Na2PtS2 in Immm (+0.8% uniaxial strain along [010]) was studied in HSE, where its calculated Eg (direct) equals 2.685 eV, its hole eff. mass (directional harmonic avg.) equals 1.048 m_e, its energy relative to the unstrained structure equals 0.226 meV per atom and its σ (uniaxial, tension positive) equals 0.610 GPa.